LaMoZn12 (Fm-3c, cubic) | r2SCAN (remark: the magnetic order is undecided) | largest local moment: 1.59 μB | magnetic polarization J: 0.15 T | absolute spin polarisation at the Fermi level: 6 %
CsCe3Br10 (Fm-3m) | r2SCAN+U (remark: the magnetic order is undecided) | largest local moment: 1.00 μB | magnetic polarization J: 0.03 T | energy by which FM order is favored over the best competing order: 0.0 meV per magnetic atom